DFT results

* calcium manganese fluoride CaMnF6 in R-3, No. 148, Sn_{Ca}, 1 in 4: LDA total spin magnetic moment of the cell 14 μ_B, maximum local spin moment 3.242 μ_B
* Al7P5As2 in Cm, neutral P-on-Al antisite (site 2 of 7), 42-atom cell: PBEsol+D3(BJ) total spin magnetic moment of the cell 0.000 μ_B, maximum local spin moment 0.000 μ_B
* CaGeO3 in R-3, No. 148, neutral V_{Ge}, 40-atom cell: LDA total spin magnetic moment of the cell 1.997 μ_B, maximum local spin moment 0.471 μ_B
* cesium copper arsenide Cs5CuAs2 in R-3m, No. 166, Ba_{Cs} (14-fold site), 1 in 20: optPBE-vdW (remark: doubtful: the moment doesn't fit the electron count, so bands are partly filled on this k-mesh) total spin magnetic moment of the cell 0.750 μ_B, maximum local spin moment 0.038 μ_B